First-principles data

Compound & System & Functional & Remark & Quadrupole coupling C_Q of ¹⁷O [MHz] \\
\hline
InGaZnO$_{4}$ in a low-density amorphous state at 5.53 g/cm³ & O atom (bonded to 2 Ga and 1 Zn; 3.42 Å from the defect) at interstitial H (charge -1; as a hydroxyl; nearest metals Ga at 2.3 Å, Zn at 2.6 Å, In at 2.8 Å, In at 2.8 Å and Zn at 2.9 Å) & HSE06 on r2SCAN geometries & such values missed their lab check; a learned potential made the glass; it may ionize in a larger cell; metals trap two of the electrons, and in HSE06 such forms are almost never as stable as charge +1; includes a lasting rearrangement of the glass; the sign means little, as η is near 1 & 2.79 \\